First-principles data

CuPt-type Ga2AsSb by PBEsol -> heat of formation -0.18 eV atom⁻¹
MgYGaO4 in I4mm by r2SCAN (remark: doubtful: it includes the strain energy of another functional's geometry) -> heat of formation -2.67 eV atom⁻¹
HfTi5N6 in P2/m by PBEsol -> heat of formation -1.94 eV atom⁻¹
HfZrTiTe6 in P3m1 by LDA (remark: doubtful: it includes the strain energy of another functional's geometry) -> heat of formation -0.81 eV atom⁻¹